Calculated properties

An O atom (bonded to 3 In at 2.01 to 2.13 Å) in amorphous InGaZnO<sub>4</sub> with a low mass density of 4.75 g cm⁻³ (defect-free, quenched sample 6) was studied in r2SCAN meta-GGA (remark: such values missed their lab check; a learned potential made the glass), where its nuclear quadrupole coupling constant C_Q of ¹⁷O equals 4.47 MHz and its quadrupolar asymmetry parameter η<sub>Q</sub> equals 0.64.